HSE06 run on Mn7P4 (#187) finished: DOS within ~0.4 eV of EF = 0.275 states/eV per atom, spin polarization near EF = -14.60 %, maximum site-projected spin moment = 4.077 μB
r²SCAN run on Ga3Mg (#221), Si-on-Ga substitution, 1 of 24 replaced finished: DOS within ~0.4 eV of EF = 0.366 states/eV per atom
SCAN run on B2 AlIr (#221), Pb-on-Al substitution, x_Pb = 12.5% finished: DOS within ~0.4 eV of EF = 0.548 states/eV per atom
r²SCAN run on AuPdSc2 (#123), Lu-on-Sc substitution, 1 of 16 replaced finished: DOS within ~0.4 eV of EF = 0.679 states/eV per atom
PBEsol run on BiPd9V2 (#123), neutral vacant Pd site (site 1 of 4), 24 atoms/cell finished: DOS within ~0.4 eV of EF = 0.947 states/eV per atom, spin polarization near EF = 48.14 %, net μ_spin per cell = 4.497 μB, maximum site-projected spin moment = 1.110 μB
r²SCAN run on BaAg10Zn2 (P-1), neutral Ag vacancy (site 5 of 6), 26-atom cell finished: DOS within ~0.4 eV of EF = 0.319 states/eV per atom
HSE06 run on CrRuTa2 (#225), neutral vacant Ru site, 32 atoms/cell finished: DOS within ~0.4 eV of EF = 0.296 states/eV per atom
HISS run on Sr2ZnGa4Al3 (P-4m2), neutral Ga vacancy (site 1 of 3), 30-atom cell finished: DOS within ~0.4 eV of EF = 0.230 states/eV per atom
optB88-vdW run on KNa2NiO2 (#139), Sn-on-Ni substitution, 1 of 5 replaced finished: DOS within ~0.4 eV of EF = 0.454 states/eV per atom, spin polarization near EF = -77.79 %, net μ_spin per cell = 3.822 μB, maximum site-projected spin moment = 0.756 μB
rVV10 run on AgPd2V (#123), Cu-on-Pd substitution, 1 of 16 replaced finished: DOS within ~0.4 eV of EF = 0.861 states/eV per atom
MS-PBEl run on AsOsZr (#157) finished: DOS within ~0.4 eV of EF = 0.474 states/eV per atom
PBEsol+SOC run on Ba3FeNbO9Ta (#156) finished: DOS within ~0.4 eV of EF = 0.189 states/eV per atom, maximum site-projected spin moment = 3.640 μB, max. abs. orbital moment on a single atom = 0.093 μB
HISS run on AuCaPd (#12), neutral vacant Pd site, 36 atoms/cell finished: DOS within ~0.4 eV of EF = 0.278 states/eV per atom
r²SCAN-L run on Al3Ru8Ti5 (#10), Cd-on-Al substitution (site 2 of 2), 1 of 6 replaced finished: DOS within ~0.4 eV of EF = 0.478 states/eV per atom
r²SCAN+SOC run on Au2BaSn (#194), Ge-on-Sn substitution, 1 of 8 replaced finished: DOS within ~0.4 eV of EF = 0.459 states/eV per atom
r²SCAN run on NiSi2 (#225), neutral vacant Ni site, 24 atoms/cell finished: DOS within ~0.4 eV of EF = 0.252 states/eV per atom